First-principles data

compound; symmetry; system; functional; result
TiNi3Si8; C2/m; As_Si center (site 2 of 4), 1 in every 24 substituted; r2SCAN meta-GGA; "lattice parameter a 6.470 Å; unit-cell edge length b 3.737 Å; c 14.07 Å; average nearest-neighbor distance at the 10-coordinate dopant site 2.628 Å; relative variation of the volume per atom 1.460 %"
hafnium germanate (HfGeO4); I41/a; Mn_Ge center, 1 in every 4 substituted; HSE06 hybrid DFT; "lattice parameter a 4.859 Å; c 10.45 Å; average nearest-neighbor distance at the 4-coordinate dopant site 1.812 Å; relative variation of the volume per atom -0.352 %"
Ga2NP; Cm; -; r2SCAN meta-GGA; "lattice parameter a 12.95 Å; unit-cell edge length b 3.527 Å; c 6.087 Å"
ordered Sn0.0625Ge0.75Si0.1875; Pm; -; DFT (PBEsol); "lattice parameter a 6.979 Å; unit-cell edge length b 4.023 Å; c 13.32 Å"
WTiSiC3; P3m1; Ge_C center (next to 1 Ti and 3 W), 1 in every 12 substituted; r2SCAN meta-GGA; "lattice parameter a 3.232 Å; c 8.463 Å; average nearest-neighbor distance at the 4-coordinate dopant site 2.483 Å; relative variation of the volume per atom 5.483 %"
In7As5Sb2; C2/m; -; DFT (PBEsol); "lattice parameter a 7.021 Å; unit-cell edge length b 28.84 Å; c 4.042 Å"
Cu3Al; Pmmn; -; r2SCAN meta-GGA; "lattice parameter a 4.189 Å; unit-cell edge length b 5.161 Å; c 4.458 Å"
TbIrSi3; I4mm; -; DFT (PBEsol); "lattice parameter a 4.148 Å; c 9.752 Å"
TiAu2Zn2; Cmcm; -; r2SCAN meta-GGA; "lattice parameter a 4.224 Å; unit-cell edge length b 17.38 Å; c 4.319 Å; D_calc 12.00 g/cm^3; nearest-neighbor distance averaged over all atoms 2.688 Å; minimum distance between any two atoms 2.678 Å"
PtNi2CuAl4; P4mm; -; r2SCAN meta-GGA; "lattice parameter a 2.921 Å; c 11.91 Å; D_calc 7.908 g/cm^3; nearest-neighbor distance averaged over all atoms 2.521 Å; minimum distance between any two atoms 2.468 Å"
Pd2Cu2Sn; C2/m; -; r2SCAN meta-GGA; "lattice parameter a 8.141 Å; unit-cell edge length b 4.034 Å; c 5.810 Å; D_calc 10.33 g/cm^3; nearest-neighbor distance averaged over all atoms 2.613 Å; conventional unit cell angle β 129.4 degrees"
Ag2CdGeSe3Te; Cm; -; HSE06 hybrid DFT; "lattice parameter a 8.580 Å; unit-cell edge length b 8.426 Å; c 7.494 Å; D_calc 5.672 g/cm^3; nearest-neighbor distance averaged over all atoms 2.515 Å; average distance between Ag and its 4 nearest neighbours 2.688 Å"
Zr2MoRh; P4/mmm; Nb substituting for Mo, 1 in 8; r2SCAN meta-GGA; "lattice parameter a 3.312 Å; c 6.625 Å; average nearest-neighbor distance at the 8-coordinate dopant site 2.913 Å; relative variation of the volume per atom 0.571 %"
BaSc2HfO6; Pmc21; F_O center (site 3 of 4), 4.17% F substitution; r2SCAN meta-GGA; "lattice parameter a 8.252 Å; unit-cell edge length b 5.413 Å; c 5.688 Å; average nearest-neighbor distance at the 2-coordinate dopant site 2.332 Å; relative variation of the volume per atom 0.700 %"
K2InBiCl6; R3; -; r2SCAN meta-GGA; "lattice parameter a 7.708 Å; c 19.85 Å"
ScMnRuSi2; I-4m2; -; r2SCAN meta-GGA; "lattice parameter a 3.879 Å; c 10.18 Å; D_calc 5.574 g/cm^3; nearest-neighbor distance averaged over all atoms 2.485 Å; average distance between Sc and its 16 nearest neighbours 3.091 Å"
ordered CdS0.2Te0.8; Cm; -; r2SCAN meta-GGA; "lattice parameter a 7.877 Å; unit-cell edge length b 4.548 Å; c 18.75 Å"
Hf2Ir; I4/mcm; Ag_Ir center, 25% Ag substitution; r2SCAN meta-GGA; "lattice parameter a 6.506 Å; c 5.613 Å; average nearest-neighbor distance at the 10-coordinate dopant site 2.844 Å; relative variation of the volume per atom 0.303 %"
InSb3Se6; P21/m; -; DFT (PBEsol); "lattice parameter a 9.392 Å; unit-cell edge length b 3.985 Å; c 14.37 Å; D_calc 5.902 g/cm^3; nearest-neighbor distance averaged over all atoms 2.700 Å; conventional unit cell angle β 93.35 degrees"
YbAu4; C2/m; Cd_Au center, 1 in every 24 substituted; r2SCAN meta-GGA; "lattice parameter a 9.423 Å; unit-cell edge length b 4.286 Å; c 6.666 Å; average nearest-neighbor distance at the 12-coordinate dopant site 3.012 Å; relative variation of the volume per atom 0.519 %"
MnRhAs; P63mc; -; r2SCAN meta-GGA; "lattice parameter a 4.074 Å; c 6.443 Å"
Zr4InSiC2; P-6m2; -; r2SCAN meta-GGA; "lattice parameter a 3.345 Å; c 14.29 Å"
tungsten (W); Pm-3n; substitutional vanadium atom (12-fold site), 1 in every 32 substituted; DFT (PBEsol); "lattice parameter a 5.023 Å; average nearest-neighbor distance at the 12-coordinate dopant site 2.786 Å; relative variation of the volume per atom -0.558 %"
Pt7NiSi8; Pm; Fe_Pt center (site 7 of 7), 1 in every 14 substituted; r2SCAN meta-GGA; "lattice parameter a 5.482 Å; unit-cell edge length b 3.556 Å; c 11.87 Å; average nearest-neighbor distance at the 10-coordinate dopant site 2.567 Å; relative variation of the volume per atom -1.629 %"